With DFT (r2SCAN), we obtain for B1 yttrium monoantimonide a median phonon energy weighted by contribution to the resistivity at 77 K of 19 meV.

Calculations on electrons in RbOH·H2O (Cmc21) with r²SCAN + spin-orbit coupling yield a Seebeck coefficient α for a doping density of 1e+18/cm³ at 600 K of -481 uV/K, a Seebeck coefficient α for a doping density of 1e+19/cm³ at 600 K of -286 uV/K and a Seebeck coefficient α for a doping density of 1e+20/cm³ at 600 K of -115 uV/K.

With hybrid DFT (HSE06), we obtain for BaSrCaSeO$_6$ (F$\bar{4}$3m, cubic) an ε$_∞$ of 3.58, an index of refraction of 1.89, a birefringence of 0.000, a R (below E$_g$) of 0.095 and an electronic polarizability volume of 14.7 Å³ per formula unit.

Calculations on CaCrP2O7 (P-1) with r²SCAN+U and HSE06 yield a maximum polar-mode LO frequency ω$_{LO}$ of 1229 cm⁻¹.

With DFT (r2SCAN), we obtain for lithium phosphate monobasic (LiH$_2$PO$_4$) (Pna2$_1$, orthorhombic) an elastic stiffness constant C$_{44}$ of 22.6 GPa, an elastic stiffness constant C$_{55}$ of 22.8 GPa and an elastic stiffness constant C$_{66}$ of 23.4 GPa.

With r²SCAN + spin-orbit coupling, we obtain for electrons in silicon dioxide (SiO$_2$) (Cc, monoclinic) a Seebeck coefficient α for a doping density of 1e+18/cm³ at 300 K of -418 uV/K, a Seebeck coefficient α for a doping density of 1e+19/cm³ at 300 K of -226 uV/K and a Seebeck coefficient α for a doping density of 1e+20/cm³ at 300 K of -75 uV/K.

With DFT (r2SCAN), we obtain for RbLa$_2$NbO$_6$ (C2/m, monoclinic) (at 300 K) a κ$_L$ of 3.4 W/mK, a phonon thermal conductivity of the isotopically pure crystal of 3.4 W/mK, a lattice contribution to the thermal conductivity with 100 nm grains of 2.4 W/mK, a thermal diffusivity due to phonons of 1.6 mm²/s, a ρc_v of 2.10 MJ/(m³ K) and a specific-heat-weighted anharmonic phonon linewidth in percent of frequency of 2.5.

With r²SCAN+rVV10, we obtain for KYGeS4 (P21) an enthalpy of formation of -1.5 eV per atom.

With DFT (r2SCAN), we obtain for Ca$_2$La$_2$MgTi$_3$O$_{12}$ (P1, triclinic) (remark: signs depend on the cell's orientation) a Pockels tensor component r$_{41}$ of -3.12 pm/V, a Pockels tensor component r$_{21}$ of 2.92 pm/V, a Pockels tensor component r$_{53}$ of 2.83 pm/V, a Pockels tensor component r$_{33}$ of 2.38 pm/V, a Pockels tensor component r$_{23}$ of 2.15 pm/V and a Pockels tensor component r$_{32}$ of -1.88 pm/V.

Calculations on electrons in TlScMo$_2$O$_8$ (P$\bar{3}$m1, trigonal) with r²SCAN + spin-orbit coupling yield a Seebeck coefficient α for a doping density of 1e+18/cm³ at 300 K of -644 uV/K, a Seebeck coefficient α for a doping density of 1e+19/cm³ at 300 K of -446 uV/K, a Seebeck coefficient α for a doping density of 1e+20/cm³ at 300 K of -253 uV/K and a Seebeck coefficient α for a doping density of 1e+21/cm³ at 300 K of -77 uV/K.

Calculations on CaPtIn (Pnma, orthorhombic) with DFT (r2SCAN) yield a one-dimensional rms displacement of Ca atoms at 0 K of 0.053 Å, a one-dimensional rms displacement of Pt atoms at 0 K of 0.035 Å and a one-dimensional rms displacement of In atoms at 0 K of 0.038 Å.

With r²SCAN+U, we obtain for Ca$_2$BiMnO$_6$ (Cmc2$_1$, orthorhombic) a spontaneous polarisation of 16.9 μC/cm² and a barrier height for polarisation switching, upper bound of 68.8 meV per atom.

With HSE06 + spin-orbit coupling, we obtain for electrons in barium phosphinate (Ba(H$_2$PO$_2$)$_2$) (Ccce, orthorhombic) a maximum PF/τ at 600 K with a Seebeck coefficient of at least 100 μV/K in magnitude of 10 ×10¹⁰ W/(m K² s).

Calculations on FeCr$_2$SeS$_3$ (Cm, monoclinic) with r²SCAN+U and HSE06 yield a centre of the most intense infrared absorption band of 330 cm⁻¹, an infrared intensity I$_{IR}$ of the strongest IR-active phonon of 446 km/mol, a total intensity of the IR-active modes of 2101 km/mol and a maximum polar-mode LO frequency ω$_{LO}$ of 382 cm⁻¹.

Calculations on RuAsP (Pmn21) with DFT (r2SCAN) yield a vib. free energy (50 K) of 48 meV per atom, a vib. free energy (100 K) of 46 meV per atom, a vib. free energy (200 K) of 36 meV per atom, a vib. free energy (298 K) of 16 meV per atom, a vib. free energy (600 K) of -84 meV per atom and a vib. free energy (1000 K) of -274 meV per atom.

Calculations on LaFe2SnO6 (P1) (at 300 K) with r²SCAN+U yield a lattice thermal conductivity along the a axis within a single 100 nm grain of 3.0 W/mK, an intragrain lattice thermal conductivity along b for a grain size of 100 nm of 2.8 W/mK and a lattice thermal conductivity along the c axis within a single 100 nm grain of 2.5 W/mK.